Simulation summary

Compound & System & Method & Remark & Mean Cl-Pt ICOHP (added Cl bonded to 2 Pt) [eV] & Mean Cl-Pt bond order ICOBI (added Cl bonded to 2 Pt) \\
\hline
Cl-adsorbed Pt(110) (θ = 1.1 Cl/nm², initially adsorbate-free surface) & periodic surface cell, 0.87 nm² in area & r²SCAN+rVV10 & from a provisional projection; its electronic state is in doubt; r2SCAN+rVV10's magnetism here may be an artefact & -2.30 & 0.34 \\